Computed values

Fe on Ga's site next to Mg on Ga's site in beta-Ga2O3 in C2/m (charge 0, spin 2, on the Ga site with 6 O at a mean 2.00 Å and the Ga site with 6 O at a mean 2.00 Å, about C1 symmetry, nucleus: O with 3 Ga at 1.86 to 2.07 Å and 1 Fe at 2.10 Å, 2.1 Å from the atom with the most spin) was studied in PBEsol on HSE06 geometries, where its a_iso(¹⁷O) equals -13.0 MHz, its anisotropic part b of the ¹⁷O hyperfine interaction (A∥ = a_iso + 2b) equals -4.43 MHz, its ¹⁷O quadrupolar coupling constant CQ equals -2.52 MHz and its site spin magnetisation (Voronoi-cell integration) equals 0.108 electrons. Within r²SCAN on HSE06 geometries, an O vacancy adjacent to a Zn dopant on an Al site (V_{O}–Zn_{Al}) in α-Al2O3 in R-3c, no. 167 (charge +2, spin 1/2, about C1 symmetry, nucleus: O with 3 Al at 1.87 to 2.02 Å and 1 Zn at 2.00 Å, with the most spin) (remark: in a test radical the isotropic part was over 25% off the all-electron value) is found to have an a_iso(¹⁷O) of -33.0 MHz and an anisotropic part b of the ¹⁷O hyperfine interaction (A∥ = a_iso + 2b) of -29.0 MHz. Within HSE06 hybrid DFT, Pb on Zr's site in monoclinic ZrO2 in P21/c (charge +1, spin 1/2, about C1 symmetry, nucleus: O with 2 Zr at 2.07 to 2.18 Å and 1 Pb at 2.11 Å, 3.03 Å from the atom with the most spin) is found to have an a_iso(¹⁷O) of -0.60 MHz, an anisotropic part b of the ¹⁷O hyperfine interaction (A∥ = a_iso + 2b) of -3.17 MHz, a ¹⁷O quadrupolar coupling constant CQ of -5.34 MHz, a nuclear quadrupole coupling asymmetry η of 0.33, a site spin magnetisation (Voronoi-cell integration) of 0.015 electrons and a Np↑ − Np↓ in the atom's PAW sphere of 0.014 electrons. Within PBEsol on HSE06 geometries, a Sc dopant on a Mg site adjacent to a Ga dopant on a Mg site (Sc_{Mg}–Ga_{Mg}) in MgO in Fm-3m, no. 225 (charge -1, spin 1/2, about C2v symmetry, nucleus: O with 5 Mg at 2.07 to 2.12 Å and 1 Sc at 2.32 Å, 2.32 Å from the atom with the most spin, mean of 2 alike) (remark: not a gapped ground state in this method) is found to have an a_iso(¹⁷O) of -4.28 MHz, an anisotropic part b of the ¹⁷O hyperfine interaction (A∥ = a_iso + 2b) of -0.59 MHz, a ¹⁷O quadrupolar coupling constant CQ of 0.33 MHz and a site spin magnetisation (Voronoi-cell integration) of 0.008 electrons. A N dopant on an O site adjacent to an Al dopant on a La site (N_{O}–Al_{La}) in hexagonal La2O3 in P-3m1, no. 164 (charge +2, spin 1/2, on the O site with 4 La at a mean 2.39 Å, about C1 symmetry, nucleus: O with 5 La at 2.42 to 2.98 Å, 3.14 Å from the atom with the most spin) was studied in r²SCAN on HSE06 geometries (remark: in a test radical the isotropic part was over 25% off the all-electron value), where its a_iso(¹⁷O) equals -7.85 MHz and its anisotropic part b of the ¹⁷O hyperfine interaction (A∥ = a_iso + 2b) equals -4.69 MHz. Within r²SCAN on HSE06 geometries, N on O's site next to interstitial Li in monoclinic HfO2 in P21/c (charge -1, spin 1/2, on the O site with 4 Hf at a mean 2.20 Å, about C1 symmetry, nucleus: O with 1 Li at 2.03 Å and 4 Hf at 2.14 to 2.30 Å, 3.93 Å from the atom with the most spin) (remark: this charge is never the stable one; in a test radical the isotropic part was over 25% off the all-electron value) is found to have an a_iso(¹⁷O) of -9.70 MHz and an anisotropic part b of the ¹⁷O hyperfine interaction (A∥ = a_iso + 2b) of -3.79 MHz. Within PBEsol on HSE06 geometries, Cd on Sn's site in rutile SnO2 in P42/mnm (charge -1, spin 1/2, about C2h symmetry, nucleus: O with 2 Sn at 2.01 Å and 1 Cd at 2.16 Å, 3.05 Å from the atom with the most spin, mean of 2 alike) is found to have an a_iso(¹⁷O) of -14.2 MHz, an anisotropic part b of the ¹⁷O hyperfine interaction (A∥ = a_iso + 2b) of -11.4 MHz, a ¹⁷O quadrupolar coupling constant CQ of 6.67 MHz and a site spin magnetisation (Voronoi-cell integration) of 0.072 electrons. Within PBEsol on HSE06 geometries, a W dopant on a Hf site adjacent to a F dopant on an O site (W_{Hf}–F_{O}) in ordered Hf0.5Zr0.5O2 in Pc, no. 7 (polar orthorhombic phase, Hf and Zr in alternate (001) planes, charge -1, spin 1, on the O site with 2 Hf and 1 Zr at a mean 2.11 Å, about C1 symmetry, nucleus: O with 2 Zr at 2.13 to 2.25 Å, 1 W at 2.15 Å and 1 Hf at 2.21 Å, 2.15 Å from the atom with the most spin) is found to have an a_iso(¹⁷O) of -2.10 MHz, an anisotropic part b of the ¹⁷O hyperfine interaction (A∥ = a_iso + 2b) of 2.53 MHz, a ¹⁷O quadrupolar coupling constant CQ of 1.32 MHz and a site spin magnetisation (Voronoi-cell integration) of 0.091 electrons. Within PBEsol on HSE06 geometries, a Si dopant on an Y site adjacent to a N dopant on an O site (Si_{Y}–N_{O}) in bixbyite Y2O3 (charge -1, spin 1/2, on the Y site with 6 O at a mean 2.28 Å, about C1 symmetry, nucleus: O with 4 Y at 2.21 to 2.30 Å, 4.17 Å from the atom with the most spin) (remark: this charge is never the stable one) is found to have an a_iso(¹⁷O) of -12.4 MHz, an anisotropic part b of the ¹⁷O hyperfine interaction (A∥ = a_iso + 2b) of -2.01 MHz and a site spin magnetisation (Voronoi-cell integration) of 0.052 electrons. An Y dopant on a Ti site adjacent to a N dopant on an O site (Y_{Ti}–N_{O}) in anatase TiO2 (charge -1, spin 1/2, about C2v symmetry, nucleus: O with 3 Ti at 1.92 to 1.99 Å, 2.7 Å from the atom with the most spin, mean of 4 alike) was studied in HSE06 hybrid DFT (remark: this charge is never the stable one), where its a_iso(¹⁷O) equals -12.6 MHz, its anisotropic part b of the ¹⁷O hyperfine interaction (A∥ = a_iso + 2b) equals -6.44 MHz, its ¹⁷O quadrupolar coupling constant CQ equals -1.01 MHz, its nuclear quadrupole coupling asymmetry η equals 0.76, its site spin magnetisation (Voronoi-cell integration) equals 0.039 electrons and its Ns↑ − Ns↓ in the atom's PAW sphere equals 0.002 electrons. Within HSE06 hybrid DFT, a Mn dopant on a Ge site (Mn_{Ge}) in rutile GeO2 in P4_2/mnm, no. 136 (charge -1, spin 2, about D2h symmetry, nucleus: O with 3 Ge at 1.86 to 1.93 Å, 3.45 Å from the atom with the most spin, mean of 4 alike) is found to have an a_iso(¹⁷O) of -0.56 MHz, an anisotropic part b of the ¹⁷O hyperfine interaction (A∥ = a_iso + 2b) of -0.26 MHz, a ¹⁷O quadrupolar coupling constant CQ of 7.94 MHz, a nuclear quadrupole coupling asymmetry η of 0.06, a site spin magnetisation (Voronoi-cell integration) of 0.002 electrons and a Np↑ − Np↓ in the atom's PAW sphere of 0.001 electrons. A Fe dopant on a Hf site (Fe_{Hf}) in HfSiO4 in I4_1/amd, no. 141 (charge -2, spin 2, about D2d symmetry, nucleus: O with 1 Si at 1.60 Å and 1 Hf at 2.03 Å, 2.39 Å from the atom with the most spin, mean of 4 alike) was studied in HSE06 hybrid DFT, where its a_iso(¹⁷O) equals -5.32 MHz, its anisotropic part b of the ¹⁷O hyperfine interaction (A∥ = a_iso + 2b) equals -1.47 MHz, its ¹⁷O quadrupolar coupling constant CQ equals -3.40 MHz, its nuclear quadrupole coupling asymmetry η equals 0.13, its site spin magnetisation (Voronoi-cell integration) equals 0.026 electrons and its Ns↑ − Ns↓ in the atom's PAW sphere equals 0.002 electrons. Within DD-PBE0 on HSE06 geometries, P on Si's site next to Y on Zr's site in ZrSiO4 in I41/amd (charge +1, spin 1/2, about Cs symmetry, nucleus: O with 1 Si at 1.59 Å, 1 Zr at 2.14 Å and 1 Y at 2.35 Å, 2.52 Å from the atom with the most spin) is found to have an a_iso(¹⁷O) of -1.01 MHz, an anisotropic part b of the ¹⁷O hyperfine interaction (A∥ = a_iso + 2b) of -4.88 MHz, a ¹⁷O quadrupolar coupling constant CQ of -2.97 MHz and a site spin magnetisation (Voronoi-cell integration) of 0.028 electrons. Within r²SCAN on HSE06 geometries, Re on Si's site in alpha-quartz SiO2 in P3221 (charge +1, spin 1, about C2 symmetry, nucleus: O with 1 Si at 1.66 Å and 1 Re at 1.83 Å, 1.83 Å from the atom with the most spin, mean of 2 alike) (remark: in a test radical the isotropic part was over 25% off the all-electron value) is found to have an a_iso(¹⁷O) of -12.6 MHz and an anisotropic part b of the ¹⁷O hyperfine interaction (A∥ = a_iso + 2b) of 7.21 MHz.